r2SCAN gives tetragonal Zr$_{4}$InGe$_{7}$ (I$\bar{4}$m2) a net magnetic moment of 0.00 μB per atom.
r2SCAN gives Sr3CuZn2 (Pnma) a net magnetic moment of 0.00 μB per atom.
r2SCAN predicts that a (130) slab of orthorhombic Ti$_{3}$GaN (Cmcm) has a work function of 3.96 eV.
r2SCAN predicts that YCu9Ga2 (I41/amd) has a density of 8.14 g/cm³, an energy above competing phases of 34 meV/atom, a cohesive energy of 3.91 eV/atom and a states at Fermi level of 0.44 per eV per atom.
AMSET without the carriers' screening of phonons (r2SCAN's bands fitted to HSE06's, with spin-orbit coupling) predicts that Ba3CeSe7 (Imm2) has a share of polar phonons in the pure crystal's scattering of electrons at 300 K of 95 %, a ratio of the best axis's peak power factor with electrons at 300 K by AMSET to the worst axis's at that doping of 5.4, a peak power factor with electrons at 300 K by AMSET along the best axis of 1.7 μW/(cm K²), a conductivity with 10¹⁹ electrons per cm³ at 300 K by AMSET of 1 S/cm and a mobility with 10¹⁹ electrons per cm³ at 300 K by AMSET of 1 cm²/(V s).
r2SCAN predicts that a (010) slab of γ-Sr$_{2}$GeSe$_{4}$ has a surface energy of 0.44 J/m².
HSE06 predicts that rhombohedral BaCa$_{2}$(AsO$_{4}$)$_{2}$ (R$\bar{3}$) has a formation energy of -2.34 eV per atom.
r2SCAN predicts that a (10$\bar{1}$1) slab of rhombohedral MgIn$_{5}$S$_{8}$ (R$\bar{3}$m) has an ionization potential of 6.09 eV.